Calculated properties

| Compound | Symmetry | Case | Functional | Remark | Result |
|---|---|---|---|---|---|
| gas-phase ion-pair formation e⁻ + Mg(NH2)(OtBu) → Mg(OtBu)⁺ (rearranged) + NH2⁻ + e⁻ | - | - | CCSD(T)//ωB97X-D3(BJ) | not checked against measurements | thermochemical threshold energy at 0 K 9.94 eV |
| gaseous HfF2(NH2) | - | name: amidodifluorohafnium | G0W0@ωB97X-D3(BJ)//ωB97X-D3(BJ) | not checked against measurements | binding energy of occupied level 1 (counted from the highest, with levels of like energy grouped) 7.3 eV; binding energy of occupied level 2 (counted from the highest, with levels of like energy grouped) 10.5 eV; binding energy of occupied level 3 (counted from the highest, with levels of like energy grouped) 13.6 eV; binding energy of occupied level 4 (counted from the highest, with levels of like energy grouped) 14.6 eV; binding energy of occupied level 5 (counted from the highest, with levels of like energy grouped) 15.0 eV; binding energy of occupied level 6 (counted from the highest, with levels of like energy grouped) 15.0 eV |
| cubic AlIr | Pm3̄m, No. 221 | Ge diffusion via vacancies, replacing aluminum, with an aluminum-site vacancy as its partner | optB86b-vdW on r2SCAN geometries | the same calculation in r2SCAN missed its lab check; an upper bound | activation energy of diffusion at a fixed vacancy concentration 1.89 eV |
| elementary step CH₃CH₂I* → CH₂CH₂I* + H* on Br-covered Mo(110) with 5.3 preadsorbed Br atoms per nm² | - | cell cross-section 1.12 nm^2 | rev-vdW-DF2 | not checked against measurements; the layer rearranges into a higher form than its reference, and a lower one may exist; an adsorbed state may be short-lived | reaction energy (each species adsorbed separately) 0.12 eV |
| a-InGaZnO (In:Ga:Zn = 1:3:2) | - | O atom (bonded to 1 In, 1 Ga and 2 Zn; 3.69 Å from the defect) at an O vacancy (charge +2; the missing O was bonded to 2 In, 1 Ga and 1 Zn; nearest metals Zn at 2.2 Å, In at 2.3 Å, In at 2.3 Å, Ga at 2.9 Å and Ga at 3.2 Å) | LAK on r2SCAN geometries | such values missed their lab check; a learned potential made the glass | quadrupole coupling C_Q of ¹⁷O 3.03 MHz |
| amorphous HfO₂ with a surface OH density of 6.7 nm⁻² | - | W atom (bonded to 6 Cl, and to O of the surface) of intact adsorbed WCl6, 0.84 nm⁻² coverage | HSE06 ΔSCF on r2SCAN+rVV10 geometries | its lab check passed, but had no case like this; one small patch, and a learned potential made the glass; its calibration, in a metal, may not carry over; at best metastable, as a reacted form is lower; a bond of the surface opens; less sure, as electrons probably drifted into a level that the hole pulls down; less sure for a transition metal in a compound | core-level W 4f7/2 binding energy (from the vacuum level of the adsorbate-free surface, calibrated to one measured line) 40.34 eV |
| O atom in an interstitial position near the boundary between orthorhombic HfO₂(100) and amorphous SiO₂ | - | distance to interface 1 = 1.2 Å, in a-SiO₂, CN(O) = 2 at q = +2, CN(Hf) = 1 and CN(Si) = 1 at q = -2 | HSE06 | one site in one model; includes a wider rearrangement of the stack; the defect moves or rebonds away from this site; its depth differs with its charge; this method missed its lab check | transition level above valence band of orthorhombic HfO2 (+2/+1) 0.77 eV; transition level below conduction band of orthorhombic HfO2 (+2/+1) 5.26 eV; transition level above valence band of amorphous SiO2 (+2/+1) 1.31 eV; transition level below conduction band of amorphous SiO2 (+2/+1) 6.16 eV; transition level above valence band of orthorhombic HfO2 (+1/0) 1.79 eV; transition level below conduction band of orthorhombic HfO2 (+1/0) 4.25 eV |
| CH₃CH(CH₃)OH* → CH₃CH(CH₃)O* + H* step on the (111) facet of Rh precovered with 1.3 hfac per nm² | - | 1.57 nm² cell, hfac: hexafluoroacetylacetonate | harmonic transition-state theory on r2SCAN+rVV10//rev-vdW-DF2 | the same calculation in rev-vdW-DF2 missed its lab check on clean surfaces' barriers; the barrier may be too high, as the path starts above the reactants' lowest state; any barrier to entering the layer is left out; the slab's lower magnetic state isn't used; may be too fast, as any rise to the separated fragments isn't counted | log10 of the reaction probability per collision from the gas (300 °C, if the layer doesn't block it) -0.1 |
| tetragonal Al₃Ru₂ | I4/mmm, No. 139 | Rh diffusion via vacancies, Ru sublattice, paired with V_Ru, rich limits at the elemental references or the onset of spontaneous vacancy formation, other compounds not considered | PBEsol on r2SCAN geometries | the same calculation in r2SCAN missed its lab check; an upper bound; diffusion in real samples may be far faster | activation energy of diffusion with equilibrium vacancies (Ru-rich) 5.57 eV; activation energy of diffusion with equilibrium vacancies (Al-rich) 3.89 eV |
| Al on In's site near the interface of amorphous Al2O3 on amorphous In3GaZn2O8 | - | 0.1 Å into the amorphous Al2O3 from interface 1, at a site bonded to 5 O | HSE06 | one site in one model; shallow levels aren't counted | stable charge with the Fermi level at the VBM of amorphous In3GaZn2O8 2 e; stable charge with the Fermi level at the CBM of amorphous In3GaZn2O8 0.00 e |
| hydroxylated α-Al₂O₃(0001) (15.3 bridging OH/nm²) | - | Nb atom (bonded to 5 O, and to O of the surface) of intact adsorbed Nb(OEt)5, 0.73 nm⁻² coverage | PBEsol ΔSCF on r2SCAN+rVV10 geometries | its lab check passed, but had no case like this; its calibration, in a metal, may not carry over; less sure, as electrons probably drifted into a level that the hole pulls down; less sure for a transition metal in a compound | core-level Nb 3d5/2 binding energy (from the vacuum level of the adsorbate-free surface, calibrated to one measured line) 210.89 eV |
| HfO₂:La (Pca2₁, 6.25% cation-site substitution, 1.56% of O sites vacant for charge balance) | - | film orientation (001), +2% biaxial strain, single quasi-random Hf₃₀La₂O₆₃ supercell, lowest unconstrained path located for switching 32 formula units | r2SCAN+rVV10 | - | volume per cation site (at the transition state) 34.76 Å³; calculated band gap (at the transition state) 4.13 eV |